First-principles data

Rb₃AuPo (space group P6₃/m) by r2SCAN+rVV10 -> colour parameter L* 42, CIELAB a* (+ red, − green) 1, b* value -8, C*_ab 8
SrNb₂As₂ (strontium niobium arsenide) (space group I4/mmm) by r²SCAN -> ratio of absorption cross-section to particle volume for a small sphere suspended in water at wavelengths of 400 to 700 nm 13 μm²/μm³, ratio of absorption cross-section to particle volume for a small sphere suspended in water at wavelengths of 700 to 1350 nm 7.6 μm²/μm³
BeICl (space group C2/m) by r2SCAN+rVV10 -> ΔE_f -1.1 eV atom⁻¹
K₂NiNp₃O₁₂ (potassium nickel neptunium oxide) (space group P-1) by r2SCAN+U -> nearest-neighbour Np–O distance 1.85 angstrom, nearest-neighbour Ni–O distance 2.00 angstrom, nearest-neighbour K–O distance 2.77 angstrom
Mg₁₂AuIn₃ intermetallic (space group P4/mmm) by r²SCAN -> colour parameter L* 93, CIELAB a* (+ red, − green) 2, b* value 2, C*_ab 2
Nb₄V₃Mo₄ intermetallic (space group C2/m) by r²SCAN -> colour parameter L* 83, CIELAB a* (+ red, − green) -1, b* value 2, C*_ab 2
ThPa₂Fe intermetallic (space group Cmcm), 57Fe Mössbauer spectrum by r²SCAN -> δ(Fe) relative to α-Fe -0.52 mm/s, QS(Fe) -1.05 mm/s, V_zz(Fe) -5.72 ×10²¹ V/m², asymmetry parameter of the electric field gradient at Fe 0.81
KPb (space group I41/acd) by r²SCAN -> V_zz(Pb) 19.0 ×10²¹ V/m², asymmetry parameter of the electric field gradient at Pb 0.72